Formula	Space group	Functional	Average nearest-neighbor distance at the 6-coordinate Bi site [angstrom]
Sn2Bi2SeTe4	Cm, #8	PBEsol	3.089
BiGaO3	C2/m, #12	PBE	2.462
BiGaSe2Te	Cm, #8	rev-vdW-DF2	3.021
Ga2BiAlO6	Cm	PBEsol	2.320